DFT results

| formula | system | functional | remark | log10 of the forward rate constant in s⁻¹ (200 °C) | log10 of the forward rate constant in s⁻¹ (300 °C) | log10 of the forward rate constant in s⁻¹ (400 °C) |
|---|---|---|---|---|---|---|
| reaction Ru(C2H5)Cp(CO)2* → Ru(C2H5)Cp(CO)* + CO* on Ru(0001) precovered with 3.8 NH per nm² | in-plane cell area 1.59 nm² | harmonic transition-state theory on RPBE//rev-vdW-DF2 | may be too fast, as any rise to the separated fragments isn't counted; the reactant is unbound in this method, so this means little | 9.9 | 10.5 | 10.9 |